Calculated properties

PBE+D3(BJ) gives a neutral Te-on-S antisite defect (Te_S) (site 2 of 2) in Cd3 S1 Se1 Te1 (P3m1) (supercell size: 36 atoms, reference: pure elements) (remark: doubtful: it includes the strain energy of another functional's geometry) a formation energy of 0.39 eV.